Relaxed structures from a DFT study of P substituting for Ir at the coincidence interface of IrAl(110) with Ta-terminated WC-type TaN(0001)

They can include metastable forms and reference structures, such as a clean host or a free molecule. Learned potentials proposed many of the starting structures, and made any amorphous part.

A periodic cell (Al54Ir53N48PTa64), relaxed in r2SCAN with the first 50 atoms held:
220
Lattice="8.9807 4.2335 0 -8.9807 8.4671 0 -0.5475 1.3397 24.128" pbc="T T T"
Ir -3.8 4.729 0.184
Ir -0.781 4.679 0.174
Ir 2.305 4.663 0.249
Al 0.721 6.828 0.224
Al 3.76 6.801 0.234
Al -5.242 6.853 0.241
Al -2.272 6.851 0.223
Ir -0.743 9.007 0.238
Ir 2.211 8.989 0.209
Al -2.178 2.548 0.258
Al 0.869 2.566 0.292
Al 3.873 2.607 0.28
Ir 5.349 4.683 0.311
Ir 8.356 4.711 0.299
Ir -6.637 8.971 0.268
Ir -3.69 8.994 0.253
Al -2.155 11.092 0.263
Al 0.787 11.089 0.253
N 6.431 4.882 20.532
N 3.621 5.139 20.525
N 0.834 5.423 20.512
N -1.95 5.707 20.502
N -4.744 5.977 20.511
N 5.324 7.54 20.527
N 2.542 7.819 20.501
N -0.244 8.087 20.492
N -3.048 8.346 20.498
N -5.87 8.606 20.514
N 1.433 10.465 20.53
N -1.383 10.711 20.544
N 0.279 13.097 20.529
N 1.943 2.751 20.558
N -0.867 3.027 20.556
N -4.211 10.957 20.553
Ta -1.684 7.385 21.946
Ta 0.398 1.987 22.042
Ta 4.907 4.146 22.007
Ta 2.093 4.402 21.99
Ta -0.686 4.708 21.983
Ta -3.432 4.993 21.979
Ta 6.559 6.486 22.028
Ta 3.816 6.78 21.996
Ta 1.089 7.094 21.966
Ta -4.498 7.653 21.966
Ta -7.346 7.911 21.991
Ta 2.78 9.493 21.986
Ta -0.026 9.739 22.005
Ta -2.857 9.975 22.02
Ta -5.717 10.211 22.03
Ta -1.227 12.38 22.002
Al -2.228 4.692 2.297
Al 0.779 4.695 2.302
Al 0.778 8.939 2.346
Al 3.76 8.93 2.32
Ir -0.695 2.574 2.396
Ir 2.313 2.573 2.431
Al 3.794 4.699 2.354
Al 6.8 4.701 2.394
Ir -6.693 6.834 2.421
Ir -3.714 6.827 2.388
Ir -0.727 6.82 2.358
Ir 2.269 6.815 2.363
Ir 5.275 6.816 2.382
Al -8.166 8.938 2.408
Al -5.178 8.943 2.397
Al -2.199 8.944 2.374
Ir -0.693 11.062 2.448
Ir -3.675 11.047 2.454
Ir -0.707 4.697 4.444
Al -2.201 2.585 4.479
Al 0.797 2.587 4.497
Al 3.8 2.582 4.529
Ir -3.705 4.698 4.469
Ir 2.292 4.697 4.483
Ir 5.287 4.701 4.514
Ir 8.281 4.703 4.533
Al -5.204 6.816 4.507
Al -2.207 6.811 4.473
Al 0.787 6.81 4.459
Al 3.784 6.813 4.468
Ir -6.687 8.934 4.537
Ir -3.695 8.928 4.525
Ir -0.703 8.929 4.502
Ir 2.286 8.931 4.483
Al -2.192 11.049 4.538
Al 0.793 11.05 4.529
Ir -0.702 2.598 6.587
Ir 2.287 2.58 6.624
Al -2.193 4.697 6.569
Al 0.795 4.7 6.578
Al 3.79 4.693 6.614
Al 6.78 4.697 6.638
Ir -6.698 6.812 6.634
Ir -3.698 6.813 6.596
Ir -0.7 6.796 6.553
Ir 2.297 6.812 6.572
Ir 5.288 6.806 6.588
Al -8.194 8.931 6.645
Al -5.2 8.927 6.642
Al -2.201 8.925 6.623
Al 0.796 8.927 6.603
Al 3.793 8.931 6.588
Ir -3.696 11.047 6.647
Ir -0.703 11.047 6.643
Al -2.191 2.589 8.727
Ir -3.672 4.688 8.654
Ir -0.687 4.716 8.662
Ir 2.289 4.714 8.692
Ir 5.282 4.69 8.741
Ir 8.275 4.708 8.734
Al -2.181 6.811 8.705
Al 0.816 6.821 8.696
Al 3.807 6.814 8.716
Ir -6.708 8.92 8.748
Ir -3.709 8.928 8.729
Ir -0.696 8.911 8.676
Ir 2.313 8.918 8.678
Al 0.778 2.585 8.758
Al 3.751 2.572 8.782
Al -5.189 6.81 8.761
Al -2.164 11.035 8.84
Al 0.742 11.036 8.867
Ir -3.633 6.75 10.803
Ir 2.342 6.849 10.849
Ir -0.619 6.851 10.819
Al -2.237 8.812 10.823
Al 0.845 8.94 10.792
Al 3.871 8.925 10.809
Ir 2.195 2.627 10.907
Ir -0.736 2.652 10.87
Al -2.137 4.727 10.85
Al 0.789 4.737 10.862
Al 3.737 4.725 10.881
Al 6.734 4.787 10.884
Ir -6.656 6.748 10.9
Ir 5.293 6.871 10.866
Al -8.265 8.882 10.879
Al -5.245 8.899 10.887
Ir -3.84 11.058 10.921
P -1.434 10.985 11.479
Ta 0.528 2.069 13.229
Ta -0.669 4.705 13.249
Ta -3.508 4.937 13.238
Ta 6.676 6.539 13.233
Ta 3.819 6.771 13.215
Ta 0.96 7.013 13.199
Ta -1.867 7.279 13.23
Ta 2.653 9.446 13.234
Ta -0.136 9.744 13.241
Ta 5.035 4.198 13.292
Ta 2.189 4.471 13.258
Ta -4.586 7.589 13.254
Ta -7.313 7.91 13.298
Ta -2.894 9.991 13.332
Ta -5.65 10.288 13.264
Ta -1.139 12.445 13.369
N 1.986 2.795 14.722
N -0.825 3.039 14.707
N 3.669 5.162 14.731
N 0.836 5.426 14.721
N -1.991 5.673 14.718
N -4.798 5.933 14.713
N 5.328 7.517 14.699
N 2.504 7.783 14.679
N -0.303 8.063 14.684
N -3.093 8.326 14.744
N 1.401 10.46 14.722
N 6.483 4.913 14.776
N -5.873 8.619 14.753
N -8.65 8.892 14.775
N -1.398 10.736 14.758
N -4.195 11.007 14.757
Ta 1.026 7.092 16.145
Ta 0.481 2.078 16.179
Ta 4.97 4.191 16.191
Ta 2.157 4.452 16.166
Ta -0.654 4.711 16.157
Ta -3.466 4.969 16.153
Ta 6.651 6.569 16.174
Ta 3.837 6.827 16.155
Ta -1.776 7.354 16.157
Ta -4.58 7.619 16.172
Ta -7.377 7.892 16.189
Ta 2.711 9.468 16.154
Ta -0.088 9.741 16.166
Ta -2.892 10.009 16.195
Ta -5.695 10.278 16.184
Ta -1.198 12.395 16.211
N 1.967 2.779 17.637
N -0.842 3.042 17.632
N 6.458 4.897 17.648
N 3.648 5.157 17.631
N 0.841 5.421 17.616
N -1.964 5.684 17.61
N -4.768 5.949 17.613
N 5.331 7.537 17.62
N 2.528 7.802 17.608
N -0.274 8.071 17.607
N -3.08 8.334 17.62
N -5.885 8.601 17.633
N -8.69 8.869 17.647
N 1.41 10.45 17.622
N -1.393 10.716 17.639
N -4.205 10.983 17.644
Ta 0.465 2.065 19.099
Ta 4.954 4.178 19.1
Ta 2.147 4.441 19.084
Ta -0.654 4.709 19.075
Ta -3.455 4.977 19.07
Ta 6.638 6.563 19.092
Ta 3.837 6.828 19.075
Ta 1.039 7.096 19.06
Ta -1.76 7.363 19.059
Ta -4.567 7.627 19.073
Ta -7.379 7.891 19.091
Ta 2.726 9.479 19.071
Ta -0.076 9.745 19.08
Ta -2.887 10.007 19.093
Ta -5.702 10.268 19.097
Ta -1.212 12.385 19.104

A periodic cell (Al54Ir53N48PTa64), relaxed in r2SCAN with the first 50 atoms held:
220
Lattice="8.9807 4.2335 0 -8.9807 8.4671 0 -0.5475 1.3397 24.128" pbc="T T T"
Ir -3.8 4.729 0.184
Ir -0.781 4.679 0.174
Ir 2.305 4.663 0.249
Al 0.721 6.828 0.224
Al 3.76 6.801 0.234
Al -5.242 6.853 0.241
Al -2.272 6.851 0.223
Ir -0.743 9.007 0.238
Ir 2.211 8.989 0.209
Al -2.178 2.548 0.258
Al 0.869 2.566 0.292
Al 3.873 2.607 0.28
Ir 5.349 4.683 0.311
Ir 8.356 4.711 0.299
Ir -6.637 8.971 0.268
Ir -3.69 8.994 0.253
Al -2.155 11.092 0.263
Al 0.787 11.089 0.253
N 6.431 4.882 20.532
N 3.621 5.139 20.525
N 0.834 5.423 20.512
N -1.95 5.707 20.502
N -4.744 5.977 20.511
N 5.324 7.54 20.527
N 2.542 7.819 20.501
N -0.244 8.087 20.492
N -3.048 8.346 20.498
N -5.87 8.606 20.514
N 1.433 10.465 20.53
N -1.383 10.711 20.544
N 0.279 13.097 20.529
N 1.943 2.751 20.558
N -0.867 3.027 20.556
N -4.211 10.957 20.553
Ta -1.684 7.385 21.946
Ta 0.398 1.987 22.042
Ta 4.907 4.146 22.007
Ta 2.093 4.402 21.99
Ta -0.686 4.708 21.983
Ta -3.432 4.993 21.979
Ta 6.559 6.486 22.028
Ta 3.816 6.78 21.996
Ta 1.089 7.094 21.966
Ta -4.498 7.653 21.966
Ta -7.346 7.911 21.991
Ta 2.78 9.493 21.986
Ta -0.026 9.739 22.005
Ta -2.857 9.975 22.02
Ta -5.717 10.211 22.03
Ta -1.227 12.38 22.002
Al -2.216 4.705 2.297
Al 0.791 4.708 2.306
Al 3.771 8.944 2.319
Al 0.788 8.952 2.346
Ir -0.682 2.592 2.402
Ir 2.323 2.587 2.433
Al 3.803 4.713 2.354
Al 6.811 4.717 2.394
Ir -6.683 6.848 2.42
Ir -3.701 6.847 2.381
Ir -0.715 6.829 2.362
Ir 2.279 6.83 2.364
Ir 5.286 6.826 2.377
Al -8.155 8.954 2.408
Al -5.166 8.959 2.397
Al -2.188 8.959 2.374
Ir -0.682 11.077 2.448
Ir -3.665 11.063 2.453
Ir -3.679 4.723 4.446
Al -2.179 2.611 4.479
Al 0.825 2.61 4.51
Al 3.82 2.609 4.532
Ir -0.681 4.722 4.467
Ir 2.312 4.724 4.487
Ir 5.307 4.727 4.513
Ir 8.303 4.731 4.533
Al -5.175 6.839 4.494
Al -2.184 6.835 4.471
Al 0.811 6.835 4.465
Al 3.804 6.84 4.466
Ir -6.664 8.959 4.536
Ir -3.671 8.955 4.522
Ir -0.681 8.952 4.503
Ir 2.306 8.955 4.483
Al -2.173 11.076 4.538
Al 0.809 11.077 4.527
Ir -0.671 2.614 6.608
Ir 2.326 2.618 6.636
Al -2.162 4.732 6.57
Al 0.831 4.728 6.595
Al 3.82 4.735 6.616
Al 6.809 4.735 6.631
Ir -6.66 6.848 6.618
Ir -3.662 6.83 6.568
Ir -0.666 6.849 6.576
Ir 2.326 6.843 6.58
Ir 5.318 6.865 6.566
Al -8.16 8.964 6.647
Al -5.16 8.963 6.637
Al -2.168 8.963 6.622
Al 0.829 8.967 6.607
Al 3.828 8.965 6.576
Ir -3.662 11.087 6.645
Ir -0.677 11.083 6.649
Al -2.159 2.634 8.736
Ir -3.633 4.748 8.653
Ir 2.34 4.741 8.717
Ir 8.305 4.737 8.747
Ir -0.654 4.752 8.669
Ir 5.333 4.764 8.71
Al -5.137 6.855 8.732
Al -2.137 6.863 8.705
Al 0.854 6.857 8.708
Al 3.848 6.869 8.708
Ir -6.66 8.98 8.743
Ir -3.656 8.961 8.696
Ir -0.647 8.969 8.702
Ir 2.356 8.96 8.673
Al 0.815 2.623 8.771
Al 3.871 2.622 8.83
Al 0.84 11.091 8.791
Al -2.211 11.082 8.884
Ir -6.589 6.802 10.847
Ir -3.575 6.88 10.806
Ir -0.589 6.882 10.826
Al -2.124 8.989 10.826
Al 0.918 8.963 10.816
Al 3.926 9.007 10.84
Ir -0.718 2.695 10.888
Ir 2.245 2.672 10.922
Al 6.744 4.717 10.875
Al -2.125 4.795 10.852
Al 0.816 4.78 10.869
Al 3.804 4.862 10.855
Ir 2.373 6.914 10.856
Ir 5.333 6.934 10.857
Al -5.203 8.899 10.853
Al -8.213 8.988 10.889
Ir -0.634 11.057 10.937
P -4.298 11.132 11.466
Ta -0.67 4.698 13.248
Ta -3.518 4.934 13.244
Ta 6.674 6.529 13.221
Ta 3.823 6.766 13.223
Ta 0.956 7.004 13.202
Ta -1.876 7.262 13.202
Ta -4.649 7.543 13.245
Ta 2.646 9.413 13.25
Ta 0.509 2.051 13.255
Ta 5.012 4.214 13.339
Ta 2.194 4.444 13.269
Ta -7.371 7.855 13.271
Ta -0.157 9.718 13.252
Ta -2.914 10.011 13.253
Ta -1.145 12.399 13.299
Ta -5.703 10.229 13.352
N -0.84 3.03 14.712
N 0.833 5.408 14.716
N -1.997 5.669 14.715
N -4.812 5.918 14.722
N 5.324 7.508 14.697
N 2.496 7.765 14.69
N -0.319 8.038 14.681
N -3.115 8.325 14.7
N 1.374 10.428 14.725
N -1.409 10.719 14.735
N 1.962 2.782 14.752
N 6.486 4.899 14.767
N 3.655 5.157 14.761
N -5.902 8.579 14.763
N -8.686 8.867 14.759
N -4.215 10.989 14.761
Ta 1.017 7.079 16.146
Ta -1.791 7.345 16.145
Ta 0.467 2.062 16.184
Ta 4.963 4.179 16.202
Ta 2.148 4.441 16.178
Ta -0.664 4.7 16.157
Ta -3.473 4.961 16.154
Ta 6.642 6.558 16.171
Ta 3.83 6.817 16.162
Ta -4.591 7.608 16.168
Ta -7.395 7.874 16.185
Ta 2.698 9.456 16.159
Ta -0.104 9.724 16.164
Ta -2.904 9.996 16.174
Ta -5.709 10.263 16.203
Ta -1.213 12.38 16.194
N 1.957 2.771 17.645
N -0.85 3.034 17.633
N 6.453 4.888 17.647
N 3.641 5.15 17.638
N 0.833 5.413 17.619
N -1.971 5.678 17.609
N -4.775 5.942 17.612
N 5.326 7.531 17.622
N 2.52 7.795 17.611
N -0.283 8.061 17.604
N -3.088 8.327 17.612
N -5.895 8.589 17.633
N -8.701 8.857 17.643
N 1.4 10.442 17.622
N -1.405 10.707 17.631
N -4.21 10.972 17.645
Ta 0.46 2.06 19.1
Ta 4.952 4.173 19.102
Ta 2.143 4.437 19.089
Ta -0.658 4.705 19.075
Ta -3.458 4.973 19.071
Ta 6.635 6.558 19.092
Ta 3.833 6.824 19.078
Ta 1.034 7.092 19.061
Ta -1.765 7.359 19.056
Ta -4.571 7.623 19.072
Ta -7.384 7.886 19.09
Ta 2.721 9.476 19.072
Ta -0.082 9.741 19.078
Ta -2.891 10.001 19.088
Ta -5.706 10.262 19.101
Ta -1.217 12.38 19.1

A periodic cell (Al54Ir53N48PTa64), relaxed in r2SCAN with the first 50 atoms held:
220
Lattice="8.9807 4.2335 0 -8.9807 8.4671 0 -0.5475 1.3397 24.128" pbc="T T T"
Ir -3.8 4.729 0.184
Ir -0.781 4.679 0.174
Ir 2.305 4.663 0.249
Al 0.721 6.828 0.224
Al 3.76 6.801 0.234
Al -5.242 6.853 0.241
Al -2.272 6.851 0.223
Ir -0.743 9.007 0.238
Ir 2.211 8.989 0.209
Al -2.178 2.548 0.258
Al 0.869 2.566 0.292
Al 3.873 2.607 0.28
Ir 5.349 4.683 0.311
Ir 8.356 4.711 0.299
Ir -6.637 8.971 0.268
Ir -3.69 8.994 0.253
Al -2.155 11.092 0.263
Al 0.787 11.089 0.253
N 6.431 4.882 20.532
N 3.621 5.139 20.525
N 0.834 5.423 20.512
N -1.95 5.707 20.502
N -4.744 5.977 20.511
N 5.324 7.54 20.527
N 2.542 7.819 20.501
N -0.244 8.087 20.492
N -3.048 8.346 20.498
N -5.87 8.606 20.514
N 1.433 10.465 20.53
N -1.383 10.711 20.544
N 0.279 13.097 20.529
N 1.943 2.751 20.558
N -0.867 3.027 20.556
N -4.211 10.957 20.553
Ta -1.684 7.385 21.946
Ta 0.398 1.987 22.042
Ta 4.907 4.146 22.007
Ta 2.093 4.402 21.99
Ta -0.686 4.708 21.983
Ta -3.432 4.993 21.979
Ta 6.559 6.486 22.028
Ta 3.816 6.78 21.996
Ta 1.089 7.094 21.966
Ta -4.498 7.653 21.966
Ta -7.346 7.911 21.991
Ta 2.78 9.493 21.986
Ta -0.026 9.739 22.005
Ta -2.857 9.975 22.02
Ta -5.717 10.211 22.03
Ta -1.227 12.38 22.002
Al -2.229 4.701 2.3
Al 0.778 4.705 2.303
Al 0.778 8.948 2.348
Al 3.761 8.94 2.322
Ir -0.696 2.587 2.401
Ir 2.312 2.578 2.425
Al 3.793 4.709 2.35
Al 6.801 4.712 2.393
Ir -6.692 6.843 2.421
Ir -3.712 6.837 2.39
Ir -0.729 6.825 2.365
Ir 2.268 6.83 2.359
Ir 5.275 6.826 2.381
Al -8.166 8.946 2.407
Al -5.177 8.951 2.398
Al -2.198 8.952 2.376
Ir -0.692 11.07 2.45
Ir -3.674 11.057 2.454
Al -2.202 2.6 4.483
Al 0.798 2.603 4.497
Al 3.797 2.601 4.518
Ir -3.703 4.714 4.472
Ir -0.711 4.714 4.467
Ir 2.287 4.716 4.46
Ir 5.288 4.718 4.512
Ir 8.283 4.72 4.532
Al -5.199 6.831 4.511
Al -2.211 6.828 4.486
Al 0.787 6.827 4.461
Al 3.782 6.829 4.465
Ir -6.686 8.948 4.534
Ir -3.692 8.945 4.527
Ir -0.703 8.942 4.507
Ir 2.287 8.948 4.486
Al -2.187 11.065 4.539
Al 0.795 11.065 4.531
Ir -0.703 2.599 6.605
Ir 2.288 2.626 6.598
Al -2.197 4.721 6.583
Al 0.795 4.72 6.578
Al 3.784 4.72 6.601
Al 6.78 4.713 6.636
Ir -6.694 6.833 6.631
Ir -3.698 6.834 6.608
Ir -0.698 6.837 6.583
Ir 2.294 6.818 6.558
Ir 5.289 6.832 6.59
Al 3.793 8.949 6.591
Al -8.188 8.953 6.642
Al -5.196 8.955 6.637
Al -2.195 8.954 6.633
Al 0.795 8.95 6.608
Ir -3.698 11.071 6.638
Ir -0.699 11.068 6.654
Al -2.19 2.612 8.739
Ir -3.682 4.717 8.671
Ir -0.687 4.731 8.666
Ir 2.287 4.735 8.689
Ir 5.272 4.731 8.725
Ir 8.261 4.714 8.746
Al -2.17 6.843 8.725
Al 0.815 6.846 8.707
Al 3.796 6.841 8.706
Ir 2.289 8.939 8.666
Ir -6.699 8.973 8.714
Ir -3.699 8.952 8.725
Ir -0.695 8.958 8.72
Al 0.784 2.605 8.754
Al 3.764 2.609 8.773
Al -5.242 6.834 8.795
Al -2.226 11.06 8.816
Al 0.834 11.078 8.874
Al -2.129 4.75 10.85
Ir -3.612 6.783 10.803
Ir -0.602 6.858 10.834
Ir 2.336 6.878 10.848
Al 3.884 8.869 10.811
Al -5.17 8.996 10.831
Al 0.917 9.03 10.831
Ir 2.215 2.636 10.905
Ir -0.726 2.656 10.879
Al 0.794 4.746 10.863
Al 6.728 4.747 10.882
Al 3.731 4.753 10.875
Ir 5.306 6.859 10.87
Al -8.224 8.925 10.86
Al -2.173 8.907 10.865
Ir -3.804 11.115 10.933
Ir -0.795 11.051 10.956
P -6.035 6.739 11.423
Ta 0.532 2.05 13.236
Ta -0.668 4.693 13.246
Ta -3.503 4.943 13.235
Ta 6.687 6.532 13.232
Ta 3.825 6.758 13.219
Ta 0.955 6.999 13.203
Ta -1.859 7.285 13.232
Ta 5.042 4.216 13.28
Ta 2.193 4.457 13.265
Ta -4.578 7.619 13.325
Ta -7.35 7.843 13.282
Ta 2.626 9.395 13.278
Ta -0.133 9.702 13.272
Ta -2.885 10.018 13.272
Ta -5.647 10.29 13.252
Ta -1.13 12.399 13.29
N 1.99 2.783 14.719
N -0.821 3.027 14.708
N 3.668 5.158 14.739
N 0.835 5.411 14.722
N -1.989 5.666 14.719
N -4.795 5.937 14.727
N 5.329 7.515 14.696
N 2.508 7.754 14.704
N -0.303 8.039 14.705
N -3.081 8.345 14.744
N 1.39 10.433 14.743
N -1.392 10.731 14.743
N -4.188 11.003 14.738
N 6.49 4.902 14.751
N -5.884 8.612 14.755
N -8.664 8.867 14.753
Ta 0.481 2.065 16.174
Ta 4.971 4.184 16.183
Ta 2.158 4.443 16.168
Ta -0.655 4.701 16.157
Ta -3.465 4.963 16.155
Ta 6.652 6.56 16.168
Ta 3.839 6.818 16.159
Ta 1.027 7.079 16.152
Ta -1.778 7.347 16.16
Ta -4.58 7.619 16.184
Ta -7.381 7.886 16.183
Ta 2.711 9.461 16.17
Ta -0.092 9.73 16.173
Ta -2.892 10.006 16.181
Ta -5.696 10.273 16.18
Ta -1.201 12.386 16.189
N 1.966 2.773 17.635
N -0.841 3.034 17.629
N 6.459 4.89 17.64
N 3.649 5.151 17.631
N 0.841 5.413 17.618
N -1.964 5.678 17.612
N -4.767 5.945 17.617
N 5.333 7.532 17.621
N 2.529 7.796 17.614
N -0.275 8.064 17.611
N -3.079 8.334 17.621
N -5.889 8.599 17.633
N -8.692 8.862 17.64
N 1.409 10.448 17.626
N -1.396 10.714 17.634
N -4.205 10.979 17.639
Ta 0.465 2.062 19.097
Ta 4.955 4.175 19.097
Ta 2.148 4.438 19.085
Ta -0.654 4.705 19.076
Ta -3.454 4.974 19.072
Ta 6.639 6.559 19.09
Ta 3.837 6.824 19.076
Ta 1.039 7.093 19.063
Ta -1.761 7.36 19.061
Ta -4.567 7.626 19.075
Ta -7.38 7.889 19.09
Ta 2.726 9.477 19.075
Ta -0.078 9.744 19.081
Ta -2.888 10.005 19.09
Ta -5.702 10.266 19.095
Ta -1.213 12.383 19.098

A periodic cell (Al54Ir53N48PTa64), relaxed in r2SCAN with the first 50 atoms held:
220
Lattice="8.9807 4.2335 0 -8.9807 8.4671 0 -0.5475 1.3397 24.128" pbc="T T T"
Ir -3.8 4.729 0.184
Ir -0.781 4.679 0.174
Ir 2.305 4.663 0.249
Al 0.721 6.828 0.224
Al 3.76 6.801 0.234
Al -5.242 6.853 0.241
Al -2.272 6.851 0.223
Ir -0.743 9.007 0.238
Ir 2.211 8.989 0.209
Al -2.178 2.548 0.258
Al 0.869 2.566 0.292
Al 3.873 2.607 0.28
Ir 5.349 4.683 0.311
Ir 8.356 4.711 0.299
Ir -6.637 8.971 0.268
Ir -3.69 8.994 0.253
Al -2.155 11.092 0.263
Al 0.787 11.089 0.253
N 6.431 4.882 20.532
N 3.621 5.139 20.525
N 0.834 5.423 20.512
N -1.95 5.707 20.502
N -4.744 5.977 20.511
N 5.324 7.54 20.527
N 2.542 7.819 20.501
N -0.244 8.087 20.492
N -3.048 8.346 20.498
N -5.87 8.606 20.514
N 1.433 10.465 20.53
N -1.383 10.711 20.544
N 0.279 13.097 20.529
N 1.943 2.751 20.558
N -0.867 3.027 20.556
N -4.211 10.957 20.553
Ta -1.684 7.385 21.946
Ta 0.398 1.987 22.042
Ta 4.907 4.146 22.007
Ta 2.093 4.402 21.99
Ta -0.686 4.708 21.983
Ta -3.432 4.993 21.979
Ta 6.559 6.486 22.028
Ta 3.816 6.78 21.996
Ta 1.089 7.094 21.966
Ta -4.498 7.653 21.966
Ta -7.346 7.911 21.991
Ta 2.78 9.493 21.986
Ta -0.026 9.739 22.005
Ta -2.857 9.975 22.02
Ta -5.717 10.211 22.03
Ta -1.227 12.38 22.002
Al -2.242 4.682 2.3
Al 0.763 4.685 2.304
Al 0.764 8.925 2.349
Al 3.747 8.919 2.322
Ir -0.709 2.566 2.401
Ir 2.296 2.561 2.429
Al 3.778 4.689 2.35
Al 6.788 4.69 2.391
Ir -6.707 6.82 2.422
Ir -3.726 6.815 2.391
Ir -0.742 6.804 2.367
Ir 2.252 6.804 2.366
Ir 5.26 6.809 2.378
Al -8.179 8.925 2.408
Al -5.192 8.928 2.397
Al -2.212 8.928 2.376
Ir -3.691 11.03 2.446
Ir -0.706 11.048 2.448
Al -2.228 2.561 4.478
Al 0.769 2.562 4.5
Al 3.768 2.562 4.516
Ir -3.732 4.68 4.473
Ir -0.737 4.676 4.468
Ir 2.256 4.678 4.482
Ir 5.256 4.679 4.488
Ir 8.256 4.679 4.531
Al -5.226 6.792 4.514
Al -2.238 6.791 4.491
Al 0.753 6.791 4.474
Al 3.752 6.793 4.464
Ir -6.713 8.91 4.537
Ir -3.723 8.905 4.526
Ir -0.732 8.906 4.508
Ir 2.256 8.909 4.488
Al -2.221 11.028 4.526
Al 0.772 11.026 4.532
Ir -0.74 2.546 6.603
Ir 2.248 2.547 6.621
Al -2.236 4.665 6.578
Al 0.751 4.671 6.586
Al 3.745 4.669 6.595
Al 6.736 4.665 6.62
Ir -6.73 6.779 6.645
Ir -3.744 6.78 6.615
Ir -0.747 6.784 6.593
Ir 2.252 6.787 6.58
Ir 5.247 6.764 6.564
Al -8.23 8.891 6.647
Al -5.238 8.898 6.643
Al -2.247 8.9 6.626
Al 0.754 8.901 6.619
Al 3.745 8.898 6.589
Ir -3.742 11.037 6.613
Ir -0.748 11.014 6.64
Ir -3.752 4.639 8.642
Al -2.252 2.537 8.718
Ir -0.748 4.66 8.666
Ir 2.244 4.673 8.683
Ir 5.218 4.667 8.711
Ir 8.205 4.654 8.742
Al 0.759 6.777 8.721
Al 3.75 6.781 8.711
Ir -3.758 8.901 8.712
Ir -0.763 8.878 8.714
Ir 2.248 8.885 8.703
Al 0.741 2.542 8.754
Al 3.713 2.533 8.772
Al -2.305 6.766 8.773
Ir -6.766 8.874 8.751
Al -2.284 11.003 8.787
Al 0.708 10.989 8.813
Al -5.206 6.775 8.856
Al -2.176 4.539 10.794
Ir -0.711 6.708 10.813
Al 0.768 8.818 10.829
Al -2.234 8.875 10.826
Al 3.866 8.972 10.809
Ir -0.765 2.543 10.875
Ir 2.18 2.569 10.893
Al 0.769 4.669 10.856
Al 3.698 4.66 10.871
Al 6.646 4.662 10.891
Ir 2.312 6.798 10.856
Ir 5.239 6.806 10.863
Al -5.285 8.815 10.852
Al -8.309 8.879 10.894
Ir 2.142 10.939 10.927
Ir -3.856 10.999 10.919
Ir -0.885 10.991 10.946
P -3.174 6.598 11.401
Ta 0.546 2.075 13.242
Ta -0.656 4.718 13.236
Ta 6.684 6.535 13.224
Ta 3.815 6.77 13.213
Ta 0.973 7.047 13.228
Ta 2.693 9.446 13.243
Ta -5.623 10.291 13.242
Ta 5.042 4.226 13.278
Ta 2.186 4.471 13.254
Ta -3.502 4.93 13.251
Ta -1.769 7.381 13.335
Ta -4.543 7.609 13.268
Ta -7.294 7.922 13.29
Ta -0.082 9.775 13.264
Ta -2.836 10.056 13.256
Ta -1.106 12.443 13.297
N 2.01 2.796 14.714
N -0.816 3.047 14.704
N 6.502 4.919 14.748
N 3.672 5.174 14.731
N 0.844 5.43 14.722
N -1.968 5.697 14.725
N -4.772 5.948 14.72
N 5.34 7.519 14.701
N 2.523 7.793 14.698
N -0.258 8.096 14.74
N -5.846 8.624 14.749
N 1.428 10.476 14.728
N -1.365 10.759 14.741
N -4.166 11.016 14.727
N -3.068 8.37 14.754
N -8.646 8.896 14.757
Ta 0.494 2.082 16.174
Ta 4.983 4.199 16.178
Ta 2.17 4.457 16.164
Ta -0.643 4.718 16.157
Ta -3.45 4.979 16.16
Ta 6.662 6.574 16.166
Ta 3.85 6.834 16.157
Ta 1.044 7.099 16.16
Ta -1.761 7.37 16.182
Ta -4.563 7.636 16.173
Ta -7.361 7.904 16.184
Ta 2.728 9.48 16.16
Ta -0.071 9.757 16.176
Ta -2.875 10.026 16.18
Ta -5.678 10.287 16.175
Ta -1.187 12.406 16.189
N 1.977 2.783 17.633
N -0.833 3.046 17.628
N 6.467 4.902 17.639
N 3.657 5.161 17.628
N 0.85 5.424 17.618
N -1.954 5.689 17.616
N -4.757 5.959 17.616
N 5.341 7.542 17.62
N 2.539 7.809 17.613
N -0.261 8.081 17.618
N -3.071 8.348 17.625
N -5.873 8.61 17.63
N -8.682 8.874 17.64
N 1.422 10.462 17.625
N -1.385 10.729 17.635
N -4.195 10.99 17.636
Ta 0.47 2.068 19.096
Ta 4.96 4.181 19.095
Ta 2.153 4.444 19.084
Ta -0.649 4.71 19.076
Ta -3.449 4.98 19.072
Ta 6.643 6.565 19.089
Ta 3.842 6.83 19.075
Ta 1.045 7.099 19.065
Ta -1.755 7.367 19.065
Ta -4.562 7.632 19.074
Ta -7.373 7.896 19.09
Ta 2.732 9.484 19.074
Ta -0.071 9.752 19.082
Ta -2.882 10.012 19.09
Ta -5.696 10.272 19.094
Ta -1.208 12.39 19.098
